Calculated properties

PtSi2O4 in P2_1/c, #14 was studied in r2SCAN+rVV10, where its onset energy of strong light absorption (abs. coeff. 10/μm) equals 2.866 eV, its reflectance R at λ = 589 nm equals 18.80 %, its real refractive index (589 nm) equals 2.521, its extinction coefficient at 589 nm equals 0.144, its real refractive index (193 nm) equals 2.154 and its extinction coefficient at 193 nm equals 1.366. In experiments on unstrained Al4CO4 (orthorhombic), the refractive index is 1.985 (at 589 nm, least principal value). Al4CO4 in Cmc21 (+0.5% uniaxial strain along [100]) was studied in DFT-HSE06, where its onset energy of strong light absorption (abs. coeff. 10/μm) equals 6.279 eV, its reflectance R at λ = 589 nm equals 7.244 %, its real refractive index (589 nm) equals 1.736, its extinction coefficient at 589 nm equals 0.000, its real refractive index (193 nm) equals 2.105 and its extinction coefficient at 193 nm equals 0.163. As measured, unstrained BaO (Fm-3m) has a refractive index of 1.98 (at 589 nm, made by fusion). Within DFT-HSE06, NiAs-type BaO in P63/mmc (-2.4% biaxial strain in the (11-20) plane, other dimensions held) is found to have an onset energy of strong light absorption (abs. coeff. 10/μm) of 5.175 eV, a reflectance R at λ = 589 nm of 11.14 %, a real refractive index (589 nm) of 2.002, an extinction coefficient at 589 nm of 0.000, a real refractive index (193 nm) of 2.565 and an extinction coefficient at 193 nm of 0.747. As measured, unstrained SeO2 (P42/mbc) has a refractive index of 1.76 (at 589 nm). selenium dioxide (SeO2) in Pmc2_1, #26 (-1% biaxial strain in the (010) plane) was studied in r2SCAN+D3(BJ), where its onset energy of strong light absorption (abs. coeff. 10/μm) equals 4.473 eV, its reflectance R at λ = 589 nm equals 13.75 %, its real refractive index (589 nm) equals 2.179, its extinction coefficient at 589 nm equals 0.000, its real refractive index (193 nm) equals 2.296 and its extinction coefficient at 193 nm equals 1.288. Within DFT-r2SCAN, Ca3MgZn2N2Sb2 in Pm, #6 is found to have an onset energy of strong light absorption (abs. coeff. 10/μm) of 2.128 eV, a reflectance R at λ = 589 nm of 34.99 %, a real refractive index (589 nm) of 3.843, an extinction coefficient at 589 nm of 0.438, a real refractive index (193 nm) of 1.448 and an extinction coefficient at 193 nm of 1.976. beta-copper gallium oxide (-2.4% uniaxial strain along [001], other dimensions held) was studied in DFT-PBEsol, where its onset energy of strong light absorption (abs. coeff. 10/μm) equals 1.850 eV, its reflectance R at λ = 589 nm equals 19.63 %, its real refractive index (589 nm) equals 2.398, its extinction coefficient at 589 nm equals 0.623, its real refractive index (193 nm) equals 1.883 and its extinction coefficient at 193 nm equals 0.834. NaZrPO5 in C2/c, #15 was studied in DFT-PBEsol, where its onset energy of strong light absorption (abs. coeff. 10/μm) equals 4.667 eV, its reflectance R at λ = 589 nm equals 9.969 %, its real refractive index (589 nm) equals 1.923, its extinction coefficient at 589 nm equals 0.000, its real refractive index (193 nm) equals 1.662 and its extinction coefficient at 193 nm equals 0.657. chalcopyrite magnesium silicon arsenide in I-42d, #122 was studied in CAM-B3LYP, where its onset energy of strong light absorption (abs. coeff. 10/μm) equals 5.448 eV, its reflectance R at λ = 589 nm equals 18.60 %, its real refractive index (589 nm) equals 2.517, its extinction coefficient at 589 nm equals 0.000, its real refractive index (193 nm) equals 3.461 and its extinction coefficient at 193 nm equals 1.582. ilmenite-type calcium stannate (+1.5% shear strain between [1-100] and [11-20]) was studied in DFT-HSE06, where its onset energy of strong light absorption (abs. coeff. 10/μm) equals 5.395 eV, its reflectance R at λ = 589 nm equals 8.823 %, its real refractive index (589 nm) equals 1.845, its extinction coefficient at 589 nm equals 0.000, its real refractive index (193 nm) equals 2.200 and its extinction coefficient at 193 nm equals 0.331. C3H3BrO2 in Cmc21 (at 1 GPa) was studied in rVV10, where its onset energy of strong light absorption (abs. coeff. 10/μm) equals 2.716 eV, its reflectance R at λ = 589 nm equals 15.09 %, its real refractive index (589 nm) equals 2.271, its extinction coefficient at 589 nm equals 0.000, its real refractive index (193 nm) equals 1.625 and its extinction coefficient at 193 nm equals 0.358. Within DFT-HSE06, Cu4InGaAl2S8 in Amm2 is found to have an onset energy of strong light absorption (abs. coeff. 10/μm) of 3.672 eV, a reflectance R at λ = 589 nm of 19.06 %, a real refractive index (589 nm) of 2.550, an extinction coefficient at 589 nm of 0.029, a real refractive index (193 nm) of 2.689 and an extinction coefficient at 193 nm of 1.651. As measured, N2 (solid) at ambient pressure has a refractive index of 1.22 (4 K). Within r2SCAN+D3(BJ), N in Immm (at 4.5 GPa) is found to have an onset energy of strong light absorption (abs. coeff. 10/μm) of 7.540 eV, a reflectance R at λ = 589 nm of 5.106 %, a real refractive index (589 nm) of 1.584, an extinction coefficient at 589 nm of 0.000, a real refractive index (193 nm) of 1.824 and an extinction coefficient at 193 nm of 0.000.